r2SCAN+rVV10 predicts that NaZr2Pt3Sb3 (Imm2) has a mass per unit volume of 9.86 g/cm³ and a cohesive energy Ec of 5.40 eV/atom.
r²SCAN predicts that Lu2Y2ThIn3 (#63) has a r.m.s. velocity on the Fermi surface of 2.08 10⁵ m/s.
HSE06 predicts that Sr4GeP4 (#218) has a calculated Eg (direct) of 1.74 eV.
r²SCAN predicts that Ba3GaN3 (#176) has a mass per unit volume of 5.43 g/cm³, an energy above the convex hull of competing phases of -19 meV atom⁻¹ and a cohesive energy Ec of 4.03 eV/atom.